compound  symmetry  theory  result
orthorhombic Ti3Sb2  No. 62  r²SCAN  states at the Fermi level per eV per atom of its element (Ti 3d) 0.77; states at the Fermi level per eV per atom of its element (Sb 5s) 0.006; states at the Fermi level per eV per atom of its element (Sb 5p) 0.075
tetragonal PdScCa  No. 129  r²SCAN  states at the Fermi level per eV per atom of its element (Ca 3d) 0.57; states at the Fermi level per eV per atom of its element (Sc 3d) 1.30; states at the Fermi level per eV per atom of its element (Pd 4d) 0.14
tetragonal AlIn2ZnBa  No. 119  r²SCAN  states at the Fermi level per eV per atom of its element (Ba 5d) 0.38; states at the Fermi level per eV per atom of its element (Zn 3d) 0.010; states at the Fermi level per eV per atom of its element (In 5s) 0.025; states at the Fermi level per eV per atom of its element (In 5p) 0.44; states at the Fermi level per eV per atom of its element (Al 3p) 0.25
tetragonal Zn4Ag2Y  No. 139  r²SCAN  states at the Fermi level per eV per atom of its element (Y 4d) 0.71; states at the Fermi level per eV per atom of its element (Ag 4d) 0.045; states at the Fermi level per eV per atom of its element (Zn 3d) 0.006
monoclinic SnInNb3  No. 11  r²SCAN  states at the Fermi level per eV per atom of its element (Nb 4d) 0.67; states at the Fermi level per eV per atom of its element (In 5s) 0.013; states at the Fermi level per eV per atom of its element (In 5p) 0.12; states at the Fermi level per eV per atom of its element (Sn 5s) 0.013; states at the Fermi level per eV per atom of its element (Sn 5p) 0.13
orthorhombic GaCuTi  No. 63  r²SCAN  states at the Fermi level per eV per atom of its element (Ti 3d) 0.89; states at the Fermi level per eV per atom of its element (Cu 3d) 0.079; states at the Fermi level per eV per atom of its element (Ga 4s) 0.011; states at the Fermi level per eV per atom of its element (Ga 4p) 0.15
monoclinic Ga6IrNi5  No. 12  r²SCAN  states at the Fermi level per eV per atom of its element (Ni 3d) 0.61; states at the Fermi level per eV per atom of its element (Ir 5d) 0.77; states at the Fermi level per eV per atom of its element (Ga 4s) 0.045; states at the Fermi level per eV per atom of its element (Ga 4p) 0.23
monoclinic La8CaS12  No. 9  r²SCAN  states at the Fermi level per eV per atom of its element (Ca 3d) 0.22; states at the Fermi level per eV per atom of its element (La 5d) 1.15; states at the Fermi level per eV per atom of its element (La 4f) 0.39; states at the Fermi level per eV per atom of its element (S 3p) 0.077
monoclinic InPt2SrSb  No. 11  r²SCAN  states at the Fermi level per eV per atom of its element (Sr 4d) 0.46; states at the Fermi level per eV per atom of its element (Pt 5d) 0.32; states at the Fermi level per eV per atom of its element (In 5s) 0.050; states at the Fermi level per eV per atom of its element (In 5p) 0.62; states at the Fermi level per eV per atom of its element (Sb 5s) 0.045; states at the Fermi level per eV per atom of its element (Sb 5p) 0.47
Cr3Mn3P2  C2  r²SCAN  states at the Fermi level per eV per atom of its element (Cr 3d) 0.57; states at the Fermi level per eV per atom of its element (Mn 3d) 0.64; states at the Fermi level per eV per atom of its element (P 3p) 0.16
monoclinic InZnAg6Sr2  No. 12  r²SCAN  states at the Fermi level per eV per atom of its element (Sr 4d) 0.62; states at the Fermi level per eV per atom of its element (Ag 4d) 0.045; states at the Fermi level per eV per atom of its element (Zn 3d) 0.006; states at the Fermi level per eV per atom of its element (In 5s) 0.067; states at the Fermi level per eV per atom of its element (In 5p) 0.87
MnVSe4  P2/m  r²SCAN+rVV10  states at the Fermi level per eV per atom of its element (Mn 3d) 0.13; states at the Fermi level per eV per atom of its element (V 3d) 0.90; states at the Fermi level per eV per atom of its element (Se 4p) 0.27